r2SCAN gives the thallium lead oxide TlPbO₃ in R3c a vF (rms) of 3.20 10⁵ m/s.
r2SCAN+D4 gives SiHClF₆ in P1 an average volume per atom of 16.5 Å^3/atom.
r2SCAN gives the Mg-Pd-In compound Mg₂PdIn₂ in P4mm an average volume per atom of 20.5 Å^3/atom.
HSE06 gives the cesium silver zirconium selenide CsAgZrSe₃ in Cmcm a calculated min. direct gap of 1.07 eV.